Calculated properties

Compound & Symmetry & Case & Theory & Remark & Result & experiment \\
\hline
orthorhombic VPd & #62 & (1 1 0) face, 9.8 Å film & GGA-PBEsol & doubtful & DOS within ~0.2 eV of E_F 1.153 states/eV per atom; spin polarization around the Fermi energy 2.29 %; largest on-site spin moment 1.761 μB & - \\
MgLaPdAg & R3m & (11-20) surface, 9.3 Å film & optB88-vdW & - & vacuum work function 3.7 eV & - \\
orthorhombic Ti2MoGe6 & #21 & - & GGA-PBEsol & - & DOS within ~0.2 eV of E_F 0.333 states/eV per atom & - \\
cubic Co6BSnPb & #216 & - & MACE-MPA-0 (machine-learned potential) & - & polycrystalline transverse sound velocity 2.433 km s⁻¹; Debye temperature Θ_D from the average sound velocity 350.6 K & - \\
trigonal SrMgCu2Zn2 & #164 & - & GGA-PBEsol & - & second-order elastic constant C33 80.45 GPa; second-order elastic constant C44 20.48 GPa; Voigt-Reuss-Hill Poisson ratio ν_VRH 0.289; aggregate compressional wave velocity V_P 4.226 km s⁻¹; polycrystalline transverse sound velocity 2.302 km s⁻¹; Debye temperature Θ_D from the average sound velocity 286.6 K & - \\
γ-TiAl & #123 & Cr replacing Ti, 1 in 16 & HSE06 hybrid DFT & - & substitution energy 1.9 eV & - \\
cubic ZrRuIrAl & #216 & - & GGA-PBEsol & - & volume 15 Å3/atom & - \\
tetragonal Ag5Al3 & #115 & neutral Ag monovacancy (site 1 of 4), 32-atom cell, Ag-rich & MACE-MPA-0 (machine-learned potential) & - & formation energy 0.6 eV & - \\
monoclinic Pb6Sn6S8TeSe3 & #8 & - & GGA-PBEsol & - & volume 26 Å3/atom & - \\
CoCu2 & P2/m & (001) surface, 6.2 Å film & HSEsol & doubtful: the run may have ended in a false, metastable or unconverged electronic or spin state & vacuum work function 4.8 eV & - \\
orthorhombic CaLa2Zn & #71 & (0 1 0) face, 10.8 Å film & DFT-LDA & - & DOS within ~0.2 eV of E_F 1.317 states/eV per atom & - \\
orthorhombic WP2 & - & Mg replacing W, 1 in 12 & SevenNet-0 (machine-learned potential) & - & substitution energy 0.5 eV & - \\
hexagonal FePt5 & #189 & (10-10) face, 4.1 Å film & r2SCAN meta-GGA & - & vacuum work function 5.0 eV & - \\
rhombohedral Np2NSb & #166 & (11-20) face, 8.3 Å film & DFT-LDA & doubtful: it includes the strain energy of another functional's geometry & surface energy γ 1.4 J/m2 & - \\
monoclinic ordered PbS0.75Te0.25 & #8 & neutral H at an interstitial site, 32-atom cell, from the pure elements & BEEF-vdW & doubtful: it includes the strain energy of another functional's geometry & formation energy 1.1 eV & - \\
orthorhombic MgCu2SiS4 & #31 & Hf replacing Cu, 1 in 8 & HSE06 hybrid DFT & - & substitution energy 2.0 eV & - \\
cubic ordered In0.75Ga0.25Bi & #215 & Sn replacing Ga, 1 in 4 & SG4 & - & DOS within ~0.4 eV of E_F 0.469 states/eV per atom & - \\
tetragonal ordered SrMgSi0.5Ge0.5 & #99 & - & AM05 & - & DOS within ~0.4 eV of E_F 0.170 states/eV per atom & - \\
orthorhombic La4Te7 & #35 & Br replacing Te (5-fold site), 1 in 21 & r2SCAN meta-GGA & - & DOS within ~0.4 eV of E_F 0.171 states/eV per atom & - \\
tetragonal RbTl4AgO2S & #123 & - & r2SCAN meta-GGA & doubtful: the cell and its end members may not have kept one structure & ΔE_mix vs. P4/mmm Rb5AgO2S and P4/mmm Tl5AgO2S -6.343 meV per atom & - \\
tetragonal NbMn4P2 & #136 & (0 0 1) face, 9.0 Å film & r2SCAN meta-GGA & - & average nearest-neighbor distance 2.231 Å; vertical distance between the film's topmost and bottommost nuclei 7.464 Å; closest atom–atom distance 2.024 Å & - \\
cubic Rh2NiGe & #225 & (1 1 0) face, 4.2 Å film & HISS & doubtful: it includes the strain energy of another functional's geometry & surface energy γ 1.3 J/m2 & - \\
trigonal Sr2MgH6 & #164 & - & HSE06 hybrid DFT & - & optical absorption threshold at 10 per micron 4.636 eV; reflectivity at 589 nm 12.06 %; refractive index at a wavelength of 589 nm 2.064; imaginary part of the refractive index at 589 nm 0.000; refractive index at a wavelength of 193 nm 2.361; imaginary part of the refractive index at 193 nm 1.553 & - \\
monoclinic Ba2SrMg3O6 & #5 & - & HSE06 hybrid DFT & - & incompressibility 88 GPa & - \\
monoclinic CsPdBr3 & #15 & (1 1 0) face, 12.7 Å film & N12 & doubtful: it includes the strain energy of another functional's geometry & surface energy γ 0.1 J/m2 & - \\
fluorite-type NiSi2 & - & Cd replacing Si, 1 in 32 & optB88-vdW & doubtful & DOS within ~0.4 eV of E_F 0.305 states/eV per atom & - \\
monoclinic Ga3Al4BN8 & #8 & neutral Al monovacancy (site 2 of 3), 32-atom cell & r2SCAN meta-GGA & - & average nearest-neighbor outward relaxation at the defect site 0.168 Å & - \\
tetragonal TiRhCoIn & #119 & Mn replacing Co, 1 in 8 & PET-OMat-S (machine-learned potential) & - & substitution energy 0.3 eV & - \\
wurtzite BeO & - & Si replacing O, 1 in 24 & HSE06 hybrid DFT & - & theoretical largest E_g near the Fermi energy 3.334 eV; theoretical E_gap (HOMO-LUMO) 1.986 eV; total spin moment per cell 2 μB; largest on-site spin moment 0.543 μB & undoped BeO (P63mc): band gap = 10.6 eV \\
monoclinic Ca2RhF8 & #12 & (0 0 1) face, 8.5 Å film & HSE06 hybrid DFT & - & surface energy γ 0.4 J/m2 & - \\
monoclinic SnGe5 & #8 & neutral Sn monovacancy (site 1 of 2), 36-atom cell, Ge-rich & GGA-PBEsol & - & formation energy 2.3 eV & - \\
HgZn3Se4 & Pmn21 & - & HISS+SOC & - & incompressibility 65 GPa & - \\